First-principles data

crystal; space group; method; CIELAB lightness L*; colour parameter a*; b* coordinate in CIELAB colour space; C*ab
CuGa6; Cmcm; r²SCAN; 93; 0.00; 1; 1
Hf2Ni2Sn; P42/mnm; r²SCAN; 79; 2; 3; 3